DFT results

Calculations on monoclinic Cu2HgIn2S5 (Cm, monoclinic) with DFT-r2SCAN yield an In 5p PDOS per atom integrated over occupied states of 1.5, a S 3p PDOS per atom integrated over occupied states of 4.8 and a band center ε_3p − EF of occupied S states of -4.08 eV.
With DFT-r2SCAN, we obtain for Ba3Lu4O9 (R3) a Ba 5p PDOS per atom integrated over occupied states of 5.9, an occupied Ba 5p band center relative to the valence band maximum of -11.19 eV, a Lu 5d PDOS per atom integrated over occupied states of 1.3, an occupied Lu 5d band center relative to the valence band maximum of -2.32 eV, a Lu 4f PDOS per atom integrated over occupied states of 14 and an occupied Lu 4f band center relative to the valence band maximum of -1.56 eV.
Calculations on Zr2VAgN (P4/mmm) with DFT-r2SCAN yield a Zr 4d PDOS per atom integrated over occupied states of 2.9, a band center ε_4d − EF of occupied Zr states of -2.29 eV, a V 3d PDOS per atom integrated over occupied states of 3.7, a band center ε_3d − EF of occupied V states of -1.68 eV, an Ag 4d PDOS per atom integrated over occupied states of 9.7 and a band center ε_4d − EF of occupied Ag states of -5.25 eV.
Calculations on hexagonal YbNi4B (P6/mmm, hexagonal) with DFT-r2SCAN yield a B 2p PDOS per atom integrated over occupied states of 2.6 and a band center ε_2p − EF of occupied B states of -4.43 eV.